Simulation summary

formula, space group, functional, E_f [eV atom⁻¹]
YNiB4, I4/mmm, r2SCAN, -0.6